Formula  Symmetry  Method  Calculated band gap [eV]
orthorhombic Fe4OF7  Cmc2_1, #36  HSE06  1.8
tetragonal InSbTe2  P4/mmm, #123  HSE06  0.0
monoclinic Mg4GeSe6  Cc, #9  HSE06  2.0
rhombohedral LiScS2  R-3m, #166  HSE06  2.5